DFT results

* Ag2 Ge1 Hg1 S3 Se1 (Cm, No. 8): DFT-PBEsol shear modulus (VRH average) 16.46 GPa, Young's modulus E in the Hill approximation 45.11 GPa, Poisson's ratio from the Hill-averaged bulk and shear moduli 0.370, longitudinal wave speed c_L in a polycrystal 3.667 km/s, shear sound speed (polycrystalline) 1.663 km/s, Debye temperature (elastic) 195.8 K
* alpha-cristobalite SiO2 (P41212), (001) surface, 10.6 Å film: DFT-HSE06 theoretical VBM–CBM gap 5.50 eV; vs experiment: bulk SiO2 (phase not stated): band gap 9.0 eV (indirect)
* Al4 Ge2 Rh1 Y2 (I4/mmm, No. 139), (100) facet, 8.3 Å thin film: DFT-r2SCAN mean density of states in a window of roughly ±0.2 eV centred on E_F 0.467 states/eV per atom
* Cl1 La1 Se1 (Pnma, No. 62), (100) facet, 15.0 Å thin film: DFT-PBEsol theoretical smallest valence-to-conduction band gap at the same k-point 1.288 eV
* Cd2 Cu1 In1 S4 (Fmm2, No. 42): WC atomic volume 22.7 A^3/atom
* Al2 As1 B2 Ga2 P5 (C2, No. 5): DFT-HSE06 mixing enthalpy with respect to Imm2 GaAlBP3 and Imm2 GaAlBAs3 11.30 meV/atom
* O4 Pb2 Sn1 (P1, No. 1): DFT-HSE06 (remark: doubtful: it includes the strain energy of another functional's geometry) E_f -1.19 eV/atom
* CNAS (Ca3Al3Si2NbO14), point defect Co_Al, substituted fraction x = 1/6: r²SCAN+rVV10 theoretical largest energy gap near the Fermi level 1.247 eV, theoretical occupied-unoccupied gap 1.247 eV
* Au2 In2 Pd3 Sn1 (R3m, No. 160), point defect Pt_Pd (next to 4 Au, 4 In and 3 Pd), 16.7% Pt-doped: DFT-r2SCAN mean density of states in a window of roughly ±0.4 eV centred on E_F 0.345 states/eV per atom
* Hf1 In2 (I41/amd, No. 141), (001) facet, 20.1 Å thin film: WC mean density of states in a window of roughly ±0.2 eV centred on E_F 0.377 states/eV per atom
* Ag1 Sc6 Zr2 (P-62m, No. 189), (10-10) facet, 14.6 Å thin film: BEEF-vdW work function 3.72 eV
* Ge1 Pd1 Se4 (P2/m, No. 10): rVV10 atomic volume 23.0 A^3/atom
* monoclinic EuI2, (010) facet, 8.1 Å thin film: DFT-PBEsol IP 2.92 eV
* ordered LaInZnTe0.5Se2.5 (Pm, No. 6): MACE-MPA-0 (machine-learned potential) atomic volume 32.2 A^3/atom
* Li1 Ru1 Si1 Ta1 (F-43m, No. 216): PBEsol+DMFT theoretical VBM–CBM gap 0.58 eV
* Au4 Cu2 Ni1 (I4/mmm, No. 139), neutral point defect Va_Ni, 28-atom simulation cell, with respect to the elemental phases: DFT-PBEsol energy of formation 0.68 eV
* Zr5TiZn4 (P4/mmm), (110) surface, 9.2 Å film: HSE12 work function 4.18 eV
* FePt2Ni2 (R3m): EAM (force field) (remark: without LO-TO splitting) highest optical phonon frequency at Γ 277 cm⁻¹
* Nb2 Ru1 Te4 (C2/m, No. 12), (110) facet, 10.6 Å thin film: HISS (remark: doubtful) EA 4.51 eV
* Ni12 Pt2 Si7 (P-6, No. 174): DFT-HSE06 (remark: doubtful: it relaxed to a cell whose proportions differ from the given one's by over 8%) mean density of states in a window of roughly ±0.4 eV centred on E_F 0.183 states/eV per atom
* K3NbSe2Te2 (Fmm2), As substituting for Te, 1 in 8: r²SCAN+D3(BJ)-ATM cell spin magnetic moment 1 Bohr magnetons, maximum spin magnetic moment on a single atom 0.381 Bohr magnetons
* ordered Mg0.25Zn0.75CN2 (R-3m, No. 166): vdW-DF2 atomic volume 11.5 A^3/atom
* Ba1 Bi2 O6 (P-31m, No. 162), (10-11) facet, 14.8 Å thin film: DFT-r2SCAN surface formation energy 0.70 J m-2
* Ni4 P4 Ta5 (P-1, No. 2), neutral point defect Va_Ni, simulation box of 26 atoms: DFT-PBEsol mean density of states in a window of roughly ±0.4 eV centred on E_F 0.397 states/eV per atom
* Re1 S3 Se1 Sn1 (C2/m, No. 12): BEEF-vdW E_f -0.19 eV/atom
* Ba2 In4 Ir1 Pd1 (Amm2, No. 38): PET-OMat-S (machine-learned potential) atomic volume 27.5 A^3/atom
* C3 Mo1 Ti2 W1 (P1, No. 1), point defect Sc_Ti (site 2 of 2), substituted fraction x = 1/8: r²SCAN+rVV10 mean density of states in a window of roughly ±0.4 eV centred on E_F 0.364 states/eV per atom
* As4 U3 (I-43d, No. 220), point defect Hf_U, substituted fraction x = 1/12: DFT-PBEsol substitutional energy -0.40 eV
* TiTaFeCo (F-43m), (110) surface, 8.4 Å film: DFT (LDA) theoretical VBM–CBM gap 0.00 eV
* Ga2 Mg1, film with its surfaces parallel to the (0001) planes, ~10 Å thick, outermost Ga replaced by In: rVV10 theoretical VBM–CBM gap 0.00 eV
* Sr2MgZnBi4 (I-4m2), (100) surface, 11.4 Å film: DFT-PBEsol surface formation energy 0.66 J m-2
* C2 Mo1 Ta1 (P-6, No. 174), neutral point defect Va_Ta (site 2 of 3), simulation box of 36 atoms: HSE12s mean density of states in a window of roughly ±0.4 eV centred on E_F 0.298 states/eV per atom